Calculated properties

BaInSnH (space group P3m1, no. 156) / r2SCAN meta-GGA / hole mass (harmonic mean over directions) 0.076 m_e
CsKCAs2 (space group Cm), 3 + 3 superlattice / HSE06 hybrid DFT / hole mass (harmonic mean over directions) 1.128 m_e